First-principles data

## hydrogen at an interstitial site near the junction of orthorhombic-phase Hf0.5Zr0.5O2(100) and amorphous SiO2, site in a-SiO2 at 1.8 Å from interface no. 1, bound to 1 O in the +1 state and to 1 Si in the -1 state
HSE06 results
remark: one site in one model; a metastable level; the H stays a proton, with its electrons on the stack's own atoms; its depth differs with its charge; this method missed its lab check
transition level above valence band of orthorhombic Hf0.5Zr0.5O2 (+1/0): 5.51 eV
transition level below conduction band of orthorhombic Hf0.5Zr0.5O2 (+1/0): 0.06 eV
transition level above valence band of amorphous SiO2 (+1/0): 6.03 eV
transition level below conduction band of amorphous SiO2 (+1/0): 1.44 eV
transition level above valence band of orthorhombic Hf0.5Zr0.5O2 (0/-1): 2.67 eV
transition level below conduction band of orthorhombic Hf0.5Zr0.5O2 (0/-1): 2.89 eV

## an O vacancy with added H near the interface of orthorhombic Hf0.5Zr0.5O2(100) on amorphous Al2O3, 0.0 Å into the amorphous Al2O3 from interface 1
r2SCAN results
remark: one site in one model; the passivant doesn't stay bonded at the defect; its depth differs with its charge; the same calculation in HSE06 missed its lab check
transition level above valence band of orthorhombic Hf0.5Zr0.5O2 (+3/+1): 2.46 eV